Computed values

When monoclinic KRbMg₃GeP₄ in P2 is calculated with DFT-HSE06, the shortest bond length from P to its first coordination sphere is 2.397 angstrom and the maximum first-shell bond length around phosphorus is 2.672 angstrom.

We ran DFT-HSE06 on monoclinic ordered Sr₀.₇₅Ca₀.₂₅Se₂ in P2 (uniaxial strain ε = +0.8% along [001]) and found that its maximum first-shell bond length around selenium is 2.415 angstrom and its average transverse strain is -0.352 %.

When TaZn2 in I4/mmm is calculated with DFT-PBEsol, the atomic volume is 14.8 Å³ per atom.

When Ti₂AlN MAX phase ((0001) biaxial strain, ε = +0.5%) is calculated with DFT-PBEsol, the lowest optical phonon frequency at Γ (imaginary shown as negative) is 105.9 cm-1.

When orthorhombic W₃Ag in Immm is calculated with EAM (force field) (remark: doubtful: it relaxed to a cell whose proportions differ from the given one's by over 8%), the atomic volume is 16.6 Å³ per atom.

When tetragonal RuLiZn₂ in P4/mmm is calculated with vdW-DF3-opt1, the lowest optical phonon frequency at Γ (imaginary shown as negative) is 110.7 cm-1.

When tetragonal FrRb₃Te₂ in P4̄m2 is calculated with DFT-HSE06, the atomic volume is 55.1 Å³ per atom.

We ran HISS on In4NPAs2 in R3m (+1% uniaxial strain along [1-100]) and found that its atomic volume is 23.9 Å³ per atom.